DFT results

Task: estimate the ωB97X-D3(BJ) result for the transition state of the gas-phase protolysis MoH2(EtCp)2 + HI → MoH2(EtCp)I + EtCpH (singlet path; EtCpH: 1-ethylcyclopentadiene).
Answer: H-C distance (forming bond) 2.09 Å and H-C Mayer bond order (forming bond) 0.10

Task: estimate the ωB97X-D3(BJ) result for the product complex of the gas-phase protolysis Pt(CH3)3Cp + N2H4 → Pt(NH2NH)(CH3)3 + CpH (singlet spin state).
Answer: H-C distance (bond that the reaction forms) 1.10 Å and H-C Mayer bond order (bond that the reaction forms) 0.90

Q: What does ωB97X-D3(BJ) give for the reactant complex (RC) of the protolysis Al(CH3)(NH2)Cl(g) + NH3(g) → Al(NH2)2Cl(g) + CH4(g) (singlet spin state)?
A: The H-C distance (bond that the reaction forms) is 3.32 Å and the H-C Mayer bond order (bond that the reaction forms) is 0.00.

Q: What does ωB97X-D3(BJ) give for an intermediate of the gas-phase silylation Ir(cod)Cp + SiH4 → Ir(SiH3)(cod) + CpH (singlet, whose only reacting bonds are the old Ir-C and the new Ir-Si; cod: 1,5-cyclooctadiene)?
A: The H-C distance (bond that the reaction forms) is 2.60 Å and the H-C Mayer bond order (bond that the reaction forms) is 0.00.

Task: estimate the ωB97X-D3(BJ) result for the transition state of the gas-phase protolysis Si(CH3)3(N(CH3)2) + CH3C(O)OH → Si(CH3)2(N(CH3)2)(OC(CH3)(O)) + CH4 (on the S = 0 spin surface).
Answer: H-C distance (forming bond) 1.33 Å and H-C Mayer bond order (forming bond) 0.49

Task: estimate the ωB97X-D3(BJ) result for the first-order saddle point on the gas-phase protolysis pathway from Al(C2H5)3 + CH3CH2OH to Al(CH3CH2O)(C2H5)2 + C2H6 (on the S = 0 spin surface).
Answer: H-C distance (forming bond) 1.51 Å and H-C Mayer bond order (forming bond) 0.33

Task: estimate the ωB97X-D3(BJ) result for the reactant complex of the gas-phase protolysis Pt(MeCp)(CH3)2Cl + HCl → Pt(MeCp)(CH3)Cl2 + CH4 (singlet spin state).
Answer: H-C distance (bond that the reaction forms) 3.23 Å and H-C Mayer bond order (bond that the reaction forms) 0.00

Task: estimate the ωB97X-D3(BJ) result for the transition state of the gas-phase protolysis Ga(CH3)(OH)2 + H2O → Ga(OH)3 + CH4 (singlet path).
Answer: H-C distance (forming bond) 1.42 Å and H-C Mayer bond order (forming bond) 0.45